Within r2SCAN, the (10-12) surface of Zr4SiC3 (P6_3/mmc) is found to have an E_vac − EF of 3.4 eV.